Computed values

[r²SCAN] diamond cubic Si in Fd-3m, interstitial C next to interstitial H, in its lowest form at each charge: lowest eigenvalue of the elastic dipole tensor in charge state -1, with the Fermi level at the VBM (positive for lattice expansion) = -5.6 eV, intermediate principal double-force moment of the defect (elastic dipole, positive = expansive), charge -1, Fermi level at the top of the valence band = 2.8 eV, largest principal elastic dipole component, q = -1, Fermi level referenced to and set at the VBM (positive sign for lattice dilation) = 14.0 eV
[harmonic transition-state theory on RPBE//rev-vdW-DF2] surface reaction Si(CH3)3(OH)_ads → Si(CH3)2(OH)_ads + CH3_ads over Ru(0001): log10(k1/s⁻¹), forward step, T = 200 °C = -1.5, log10(k1/s⁻¹), forward step, T = 300 °C = 0.7, log10(k1/s⁻¹), forward step, T = 400 °C = 2.3, log10 of the reverse rate constant in s⁻¹ at 300 °C, per site at unit coverages = 0.1, log10 of the reactive uptake coefficient per gas-surface collision at T = 300 °C = -16.9
[HSE] interstitial H near the interface of Si3N4 on Si(001), 8.5 Å into the Si from interface 1, bonded to 2 Si at charge +1, bonded to 1 Si at charge -1 (remark: one site in one model): M_tot (spin) for charge state +1 = 0.00 Bohr magnetons, nearest-neighbor distance of the H atom, to Si, charge state +1 = 1.607 Å, intrinsic atomic orbital (IAO) partial charge of H in charge state +1 = -0.12 e
[HSE] wurtzite AlN with 25% B on the cation sublattice, stress-free, one quasi-random Al36B12N48 cell, single domain (remark: the same calculation in r2SCAN+rVV10 missed its lab check): piezoelectric coefficient d33 = 3.9 pm/V, piezoelectric coefficient d31 = -1.9 pm/V, piezoelectric coefficient d15 = -1.3 pm/V, effective piezoelectric coefficient d33,f of a clamped film along c = 2.83 pm/V
[r2SCAN on HSE06 geometries] alpha-quartz SiO2 in No. 154, interstitial copper atom (Cu(i)), charge +2, spin 1/2, about C1 symmetry, nucleus: O with 2 Si at 1.65 to 1.67 Å and 1 Cu at 2.26 Å, 2.26 Å from the atom with the most spin: spin density integrated over the atom's Voronoi cell = 0.043 electrons
[RPBE//rev-vdW-DF2] dissociation of adsorbed Mo(NH)(OH) into adsorbed Mo(OH)N and H on Mo/N-terminated β-Mo2N(001): activation energy (Ea) relative to the adsorbed reactant state = 1.23 eV
[RPBE//rev-vdW-DF2] Ir(CH2CHCHCH2)Cp adsorbed on Ir(211) (remark: the same calculation in rev-vdW-DF2 missed its lab check): formation energy (against Ir(CH2CHCHCH2)Cp(g)) = -1.84 eV, formation energy (reference species: Ir(s), CH4(g), H2(g)) = 10.38 eV
[LC-ωPBE-D3(BJ)/SMD//B3LYP-D4 with no outer waters] the aqueous conversion of [Ti(C4H3O6)(OH)3(H2O)]²⁻ (distorted octahedral, singlet, ligand bound by 1 alcohol O and 1 carboxyl O, protonated at alcohol O) to [Ti(C4H3O6)(OH)3]²⁻ (octahedral, singlet, ligand bound by 1 alcohol O and 2 carboxyl O, protonated at alcohol O), balanced by liquid water; ligand, in any protonation state: L-tartrate (remark: not checked against measurements): ΔG° at 25 °C = -17.4 kJ mol⁻¹
[r2SCAN+rVV10//rev-vdW-DF2] the reaction SiH4* + F* → SiH3* + HF* on Mo(110) precovered with 10.7 F per nm², 1.12 nm² cell (remark: the same calculation in rev-vdW-DF2 missed its lab check on clean surfaces' barriers; the layer rearranges into a higher form than its reference, and a lower one may exist; an adsorbed state may be short-lived; it may split as it lands; the layer has a lower arrangement that the search missed; the barrier may be too high, as the path starts above the reactants' lowest state; only an estimate, as no saddle converged): E_act vs. separately adsorbed reactants = 1.93 eV
[HSE06 on r2SCAN+rVV10 geometries] wurtzite GaN alloyed with Ca and Hf at 16.7% and 16.7% of the cation sites, respectively, stress-free, one quasi-random Ga32Ca8Hf8N48 cell, uniform polarization reversal through the layered hexagonal structure: theoretical energy band gap (at the transition state) = 2.33 eV
[HSE06 on r2SCAN geometries] amorphous GaZnO_x (Ga/Zn = 1/5), Ga atom (bonded to 4 O; 3.45 Å from the defect) at an O vacancy holding two H (charge 0; as two H on metals; the missing O was bonded to 4 Zn; nearest metals Zn at 1.7 Å, Zn at 1.8 Å, Zn at 2.8 Å, Zn at 2.9 Å and Zn at 3.7 Å) (remark: such values missed their lab check; a learned potential made the glass): ⁷¹Ga C_Q = -23.0 MHz
[detailed balance with unit sticking on optB88-vdW//rev-vdW-DF2] SiI2 adsorbed on the Ni/Si termination of NiSi(111) (remark: the same calculation in rev-vdW-DF2 missed its lab check on binding energies; the surface itself rearranges; a bond is so stretched that an adsorbate may be little more than its pieces; some starts fell apart, so it may be short-lived): common logarithm of the desorption rate coefficient k_des in s⁻¹ at 200 °C = -10.0, common logarithm of the desorption rate coefficient k_des in s⁻¹ at 300 °C = -5.3, common logarithm of the desorption rate coefficient k_des in s⁻¹ at 400 °C = -2.0
[ωB97M-V/SMD//B3LYP-D4 with 12 explicit outer waters] reaction of [Pt(OH)6]²⁻ with Cl⁻ and H⁺ in water to give [PtCl(OH)5]²⁻ and H2O (remark: not checked against measurements, and ωB97M-V/SMD's mean absolute error on binding constants is 1.8 log units): log K value for the reaction at 25 °C = 6.3, standard-state reaction Gibbs free energy (25 °C) = -36.0 kJ mol⁻¹
[HSE] interstitial H near the interface of HfO2/SiO2 on Si(110), 5.2 Å into the amorphous HfO2 from interface 3, the second interface of SiO2 with HfO2, bonded to 1 O at charge +1, bonded to 2 Hf at charge -1 (remark: one site in one model; its depth differs with its charge; this method missed its lab check): (+1/-1) charge transition level above the Si VBM = 0.61 eV, thermodynamic transition level (+1/-1), energy below the conduction band minimum of Si = 0.51 eV, +1/-1 CTL referenced to the VBM of amorphous HfO2 = 3.31 eV, separation between the amorphous HfO2 conduction-band edge and the +1/-1 trap level, EC − Et = 2.25 eV, +1/-1 CTL referenced to the VBM of amorphous SiO2 = 3.81 eV, separation between the amorphous SiO2 conduction-band edge and the +1/-1 trap level, EC − Et = 3.66 eV
[ωB97M-V//ωB97X-D3(BJ) (ωB97X-V for some structures)] gas-phase oxidative addition MoCp(CO)(NO) + CH3CH2I → Mo(C2H5)CpI(CO)(NO): transmission coefficient κ (Eckart tunneling, highest TS, 100 °C) = 1.1, transmission coefficient κ (Eckart tunneling, highest TS, 200 °C) = 1.1, transmission coefficient κ (Eckart tunneling, highest TS, 300 °C) = 1.1, transmission coefficient κ (Eckart tunneling, highest TS, 400 °C) = 1
[r2SCAN-D4//ωB97X-D3(BJ)] gaseous AsO2H, name: hydridodioxoarsenic (remark: not checked against measurements): vertical ionisation energy (VIE) = 11.63 eV, adiabatic IP = 11.26 eV, electron affinity (vertical) = 0.79 eV, electron affinity (adiabatic) = 2.15 eV, anion vertical detachment energy = 2.87 eV